How well do first-principles methods describe TlNdTe2 (R-3m)?

Density. Calculations give 6.99 g/cm³ with r2SCAN+rVV10, 6.76 g/cm³ with DFT-PBE and 7.28 g/cm³ with DFT-PBEsol. Measurements give 6.9 g/cm³ (α-NaFeO2 type, X-ray density).

Lattice constant a. Calculations give 4.478 Å with DFT-PBEsol. Measurements give 4.56 Å (α-NaFeO2 type).

Lattice constant c. Calculations give 23.8 Å with DFT-PBEsol. Measurements give 24.22 Å (α-NaFeO2 type).